1. tetragonal Na₂MgP (P4/nmm): r²SCAN E_form -0.55 eV per atom
2. cubic Li₂HgIn (Fm3̄m): r²SCAN E_form -0.35 eV per atom
3. LuPd2Au (P4/mmm): GGA-PBEsol E_form -0.90 eV per atom
4. cubic Th₃TlN (Pm3̄m): r²SCAN E_form -0.75 eV per atom
5. ZrTa2Tc2Os (Cmmm): r²SCAN E_form -0.57 eV per atom
6. NdGaSb2 (I-42d): r²SCAN E_form -0.77 eV per atom
7. tetragonal Cs₂CaSiO₄ (I4̄): r²SCAN E_form -2.67 eV per atom
8. InVO4 (Cmcm): r²SCAN+rVV10 E_form -2.31 eV per atom